First-principles data

When kappa-Al$_2$O$_3$ is calculated with r2SCAN, the 11 component of the elastic stiffness tensor in Voigt notation is 417 GPa, the 12 component of the elastic stiffness tensor in Voigt notation is 163 GPa, the 13 component of the elastic stiffness tensor in Voigt notation is 128 GPa, the 22 component of the elastic stiffness tensor in Voigt notation is 371 GPa, the 23 component of the elastic stiffness tensor in Voigt notation is 131 GPa and the 33 component of the elastic stiffness tensor in Voigt notation is 377 GPa.
We ran r2SCAN shifted to the HSE06 gap on SrGa$_4$S$_7$ (Pmn2$_1$, No. 31) and found that its direct absorption onset at α = 1 μm⁻¹ is 3.98 eV, its calculated onset–gap separation (E$_{onset}$ − E$_{gap}$) is 0.21 eV, its direct absorption onset at α = 10 μm⁻¹ is 4.35 eV, its direct absorption coefficient at 589 nm is 0.00 per μm and its maximum theoretical PV efficiency for a 0.5-micrometer-thick absorber (direct absorption only) is 0.1 %.
When MgNi2Bi4 (Cmcm) is calculated with r2SCAN+rVV10, the mean imaginary dielectric constant ε₂ due to interband transitions at wavelengths of 800 to 2500 nm is 32.
When Hf$_6$MoAl (I4/mmm, No. 139) is calculated with r2SCAN, the 450 nm reflectance is 53 %, the 550 nm reflectance is 54 %, the 633 nm reflectance is 57 % and the 650 nm reflectance is 57 %.
We ran r2SCAN on Sc6Bi3As2Te (C2/m) and found that its average Bader volume per Sc atom is 12.2 Å3, its average Bader volume per Bi atom is 39.2 Å3, its average Bader volume per As atom is 33.1 Å3 and its average Bader volume per Te atom is 37.2 Å3.
We ran r2SCAN on Y3TiGa12 (P4/mmm) and found that its volume is 18.2 Å³ per atom.
We ran r2SCAN on VCr2B6 (P6/mmm) and found that its ⟨q$_{Bader}$⟩(V) is 1.33 e, its ⟨q$_{Bader}$⟩(Cr) is 1.13 e and its ⟨q$_{Bader}$⟩(B) is -0.60 e.
When Ba5Al2Si7 (C2/m) is calculated with r2SCAN, the density of states at the Fermi level is 0.35 per eV per atom.
When BiSbTe$_3$ (P2$_1$/m, No. 11) is calculated with r2SCAN+rVV10, the 44 component of the elastic stiffness tensor in Voigt notation is 17.6 GPa, the 55 component of the elastic stiffness tensor in Voigt notation is 11.4 GPa, the 66 component of the elastic stiffness tensor in Voigt notation is 11.2 GPa, the 15 component of the elastic stiffness tensor in Voigt notation is 0.4 GPa, the 25 component of the elastic stiffness tensor in Voigt notation is 0.9 GPa and the 35 component of the elastic stiffness tensor in Voigt notation is 4.8 GPa.
We ran r2SCAN on Ca$_3$Ag$_2$InAl$_6$ (R$\bar{3}$m, No. 166) (remark: metallic, and in good metals electrons carry most of the heat) and found that its Pugh's ratio B/G is 1.62, its longitudinal sound velocity is 5.43 km/s, its transverse sound velocity is 3.16 km/s, its Debye velocity is 3.51 km/s, its Debye temperature T$_D$ is 380 K and its minimum lattice thermal conductivity is 0.86 W/m-K.
We ran r2SCAN on SrAu$_3$Sn (I4mm, No. 107) and found that its E$_f$ is -0.53 eV/atom.
When ordered Co$_3$Ge$_{0.5}$Si$_{0.5}$ (P4/mmm, No. 123) is calculated with HSE06, the calculated electronic band gap is 0.00 eV.